## a-InGaZnO₄ cooled at a rate of 270 × 10¹² K/s, In atom (bonded to 5 O; 3.47 Å from the defect) at an O vacancy holding one H (charge +1; as H on metal; the missing O was bonded to 2 In and 2 Ga; nearest metals Ga at 1.9 Å, In at 2.2 Å, Ga at 2.6 Å, In at 2.8 Å and In at 3.5 Å)
DFT (r2SCAN) results
remark: such values missed their lab check, which had only other elements; a learned potential made the glass
C_Q (e²qQ/h) of ¹¹⁵In: -221 MHz
EFG tensor asymmetry: 0.54